Computed values

formula & space group & system & theory & remark & result \\
\hline
hydroxylated (1̄11) surface of monoclinic ZrO₂ with 4.5 bridging OH groups per nm² & - & surface O atom (bonded to Zr, and to Ti of the adsorbate; 0.8 Å above the adsorbate-free surface's top heavy atom) beside the adsorbed product of the step O-H* + TiCl4 → O-TiCl3* + HCl, areal coverage of 0.75 per square nanometer & r2SCAN on r2SCAN+rVV10 geometries & the product may have lower forms & Bader effective charge of oxygen in the ground state -1.04 e; O Bader charge (core-hole state, incl. hole charge) -0.67 e \\
monoclinic hafnium dioxide & P2₁/c, no. 14 & complex of C on the O site and La on the Hf site, charge state -1, at the O site coordinated by 4 Hf at 2.14–2.25 Å & r2SCAN & - & Bader charge of one O atom 3.1 Å from the defect center -1.29 e; Bader charge of one O atom 3.2 Å from the defect center -1.28 e; average Bader charge of 2 O atoms 3.3 Å from the defect center -1.33 e; Bader charge of one O atom 3.5 Å from the defect center -1.34 e; Bader charge of one O atom 3.6 Å from the defect center -1.28 e \\
(101)-oriented α-cristobalite SiO₂ with a single-silanol surface concentration of 4.9 × 10¹⁴ cm⁻² & - & O atom (in C2H6OSSb; bonded to C and Sb; accepting an H bond from O) of the adsorbed product of the step O-Sb(OEt)2* + H2S → O-Sb(OEt)(SH)* + EtOH (earlier: Sb(OEt)3 binds at O-H and loses OEt as EtOH), areal coverage of 0.61 per square nanometer & r2SCAN on r2SCAN+rVV10 geometries & the product may have lower forms & Bader effective charge of oxygen in the ground state -1.18 e \\